First-principles data

When a single Cu adatom on Cu(111) under 1.5% of biaxial tension is calculated with r2SCAN+rVV10, the distance to the nearest Cu atom (at its lowest site) is 2.35 Å, the height above the clean surface's outermost atom (at its lowest site) is 1.80 Å, the Bader charge (at its lowest site) is 0.03 e, the magnitude of its Hirshfeld spin moment (at its lowest site) is 0.00 μB and the energy in the hcp hollow less that in the fcc hollow is 0.014 eV.